Calculated properties

SiH(CH3)3* → SiH(CH3)2* + CH3* on Ru(0001) with 5.9 CH3/nm² preadsorbed, 1.02 nm² cell by optB88-vdW//rev-vdW-DF2 (remark: the same calculation in rev-vdW-DF2 missed its lab check on clean surfaces' barriers; only an estimate, as no saddle converged; the clean surface's value is doubtful) -> change in transition-state energy from the clean surface, with both energies relative to the gas -0.53 eV